Crystal, System, Method, Remark, Result
amorphous ternary oxide containing indium and gallium in a mole ratio of 1 to 5, "O atom (bonded to 4 Ga at 1.87 to 2.18 Å), pristine structure from quench run 8", r²SCAN with semicore states, such values missed their lab check; a learned potential made the glass, quadrupole coupling C_Q of ¹⁷O -2.61 MHz
amorphous ternary oxide containing gallium and zinc in a mole ratio of 1 to 1, "O atom (bonded to 1 Ga and 2 Zn; 3.57 Å from the defect) at an O vacancy holding one H (charge +1; as H on metal; the missing O was bonded to 1 Ga and 3 Zn; nearest metals Zn at 1.9 Å, Zn at 1.9 Å, Ga at 2.0 Å, Zn at 2.4 Å and Zn at 3.7 Å)", DFT-r2SCAN, such values missed their lab check; a learned potential made the glass, quadrupole coupling C_Q of ¹⁷O 5.87 MHz; field-gradient asymmetry η 0.48